First-principles data

## Ag<sub>3</sub>Al<sub>5</sub> in Fmm2
PET-OMAD-S (machine-learned potential) results
ΔE<sub>f</sub>: -0.06 eV per atom

## chlorargyrite (silver chloride), -0.8% uniaxial strain along [111]
PBEsol results
calculated min. direct gap: 3.034 eV
lab value: unstrained AgCl (Fm-3m): smallest direct gap = 5.15 eV